GaN(0001) partially Cl-terminated, 3 Cl to every 4 top-layer Ga, one impact of a neutral 35 eV Ar atom, θ = 0° from the surface normal, impact parameter b = 1.42 Å (Cl, height 1.8 Å) and 0.16 Å (Ga, depth 0.1 Å), T$_{slab}$ = 0 K, depth = 0 at the topmost host atom, negative above
functional: r2SCAN molecular dynamics
remark: the total energy wasn't well conserved; one trajectory, not a mean
rise in potential energy 1 fs into the simulation: -0.02 eV
rise in potential energy 6 fs into the simulation: 0.07 eV
rise in potential energy 11 fs into the simulation: 0.84 eV
rise in potential energy 16.2 fs into the simulation: 4.04 eV
rise in potential energy 21.7 fs into the simulation: 8.69 eV
rise in potential energy 28 fs into the simulation: 7.54 eV

reaction TiCpCl3* + SiCl3* → TiCpCl2* + SiCl4* on Si/Ti-terminated C54-TiSi2(131) (axes a < b < c)
functional: RPBE//rev-vdW-DF2
remark: only an estimate, as no saddle converged
reaction barrier referenced to the separately adsorbed reactants: 0.79 eV